Simulation summary

monoclinic Cd₂ZnWO₆ (space group P2₁/c, #14), antimony incorporated on the zinc sublattice, site fraction 1/4 | hybrid DFT (HSE06) | calculated E_LUMO − E_HOMO: 0.000 eV
tetragonal Rh₅NiAl₄ (space group P4/mmm, #123), (110)-oriented surface, 6.3 Å slab | DFT (r2SCAN) | avg. NN distance rNN: 2.524 angstrom | film thickness measured between the outermost atomic centers: 4.282 angstrom | shortest interatomic distance: 2.475 angstrom
CdSn₂O₂Br₂, nitrogen incorporated on the oxygen sublattice in a sheet, 16.7% N doping | DFT (PBEsol) | calculated maximum gap around the Fermi energy: 2.010 eV | calculated E_LUMO − E_HOMO: 0.117 eV
tetragonal Hf₂Ge (space group I4/mcm, #140), iron incorporated on the germanium sublattice, site fraction 1/8 | DFT (r2SCAN) | DOS near EF (about ±0.4 eV): 0.711 states/eV per atom
MoRuAl4 (space group Cmmm), (010) surface, 16.9 Å film | vdW-DF-cx (remark: doubtful: it includes the strain energy of another functional's geometry) | surface energy γ: 1.36 J/m^2
monoclinic Fe₄PdPtNi₁₀ (space group P2/m, #10) | DFT (r2SCAN) | V/N: 11.5 Å³/atom
hcp aluminum (space group P6₃/mmc, #194), (10-11)-oriented surface, 19.6 Å slab | CHGNet 0.3.0 (machine-learned potential) | surface energy γ: 0.44 J/m^2; vs experiment: Al (Fm-3m): mean surface energy 0.98 J/m²
orthorhombic H₆CoN₂Cl₂ (space group Imma, #74) | hybrid DFT (HSE06) | calculated maximum gap around the Fermi energy: 3.029 eV | calculated E_LUMO − E_HOMO: 3.029 eV | maximum atom-resolved spin moment: 0.933 μB
hexagonal Sr₅InGa₅ (space group P-6m2, #187), neutral vacancy on the strontium sublattice (14-fold site), 33-atom cell, chemical potentials of the pure elements | PET-OMat-S (machine-learned potential) | ΔEf: 0.93 eV
monoclinic Nb₂Mo₃S₇Se₃ (space group Cm, #8), ultrathin sheet, 1 layer thick | SOGGA (remark: doubtful) | ionization energy: 5.87 eV
Fe₂Co₄CGe₂, (101) slab, ~12 Å thick ({111} of the parent cubic lattice) | DFT (PBEsol) (remark: doubtful) | DOS near EF (about ±0.2 eV): 0.940 states/eV per atom | near-EF spin polarization: -16.73 % | maximum atom-resolved spin moment: 2.051 μB
monoclinic Ag₂Cu₃Al₂ (space group C2/m, #12), (001)-oriented surface, 13.8 Å slab | DFT (PBEsol) | workfunction: 4.38 eV
tetragonal BaCaSb (space group P4/nmm, #129), (001)-oriented surface, 17.6 Å slab | DFT (r2SCAN) | workfunction: 2.20 eV
cubic Ni₈N (space group Fm-3m, #225), (111)-oriented surface, 12.3 Å slab | hybrid DFT (HSE06) (remark: doubtful: the cells may be in different spin or electronic states, so their differences needn't come from the stated change) | workfunction: 4.44 eV
B2 MnPd (space group Pm-3m), Ag substituting for Mn, 25% Ag | SCAN (remark: not the ground state) | DOS near EF (about ±0.4 eV): 0.339 states/eV per atom | near-EF spin polarization: -25.55 % | total spin magnetic moment of the cell: 14.12 μB | maximum atom-resolved spin moment: 4.223 μB
tetragonal GdFe₂B₂ (space group I4/mmm, #139), (101)-oriented surface, 10.0 Å slab | HSEsol | total magnetic moment per atom: 2.17 μB per atom